Computed values

trigonal CaBe2CS in P3m1 by PET-OMat-S (machine-learned potential) (remark: without LO-TO splitting) -> top optical phonon 854 cm⁻¹
tetragonal PtNiSi in I-4m2 by PET-OMat-S (machine-learned potential) (remark: without LO-TO splitting) -> top optical phonon 356 cm⁻¹
monoclinic W2Cr5 in C2/m by PBEsol (remark: without LO-TO splitting) -> top optical phonon 309 cm⁻¹
ZrWC2 in P-6m2 by PBEsol (remark: without LO-TO splitting) -> top optical phonon 747 cm⁻¹